At the r²SCAN level, a regular Si-Si bond with added H near the interface of SiO2 on Si0.5Ge0.5(001) strained to Si (1.6 Å into the Si0.5Ge0.5 from interface 1) (remark: one site in one model; not checked against measurements) shows a H binding energy, EF at the valence band top of Si0.5Ge0.5, reference interstitial H 8.4 Å into Si0.5Ge0.5, positive when bound of 0.41 eV.